First-principles data

compound & symmetry & method & remark & mean electron mass [electron masses] & measured \\
\hline
Cu$_{2}$B$_{2}$S$_{2}$TeSe & C2 & r2SCAN & doubtful: two programs disagree under PBEsol & 0.41 & - \\
HgSb$_{2}$Se$_{2}$Cl$_{2}$ & C2/m & r2SCAN & - & 0.21 & - \\
Na3Ba2SrAsSb2 & Amm2 & mBJ & - & 0.44 & - \\
Mg3Zn4CdS2Se2Te4 & P1 & PBEsol & - & 0.13 & - \\
CdS (cadmium sulfide) & Cm & PBEsol & - & 0.11 & CdS (phase not stated): electron mass 0.2 m_e (isotropic) \\
Ca3SiO4Br2 & P-1 & r2SCAN & - & 0.40 & - \\
Cd4Te2SSe & Cm & OFR2 & - & 0.09 & - \\
Cd4ZnHgS6 & Cm & LDA & - & 0.09 & - \\
ScSeS & P$\bar{1}$ & LDA & doubtful & 0.55 & - \\
Ti$_{2}$Pt$_{2}$GaSb (titanium platinum gallium antimonide) & I$\bar{4}$2d & r2SCAN & doubtful & 0.65 & - \\
Be$_{3}$HgMg$_{2}$Te$_{6}$ (beryllium mercury magnesium telluride) & Cm & r2SCAN & doubtful & 0.45 & - \\
Cs2K2SnGeF12 & C2 & LDA & - & 0.77 & - \\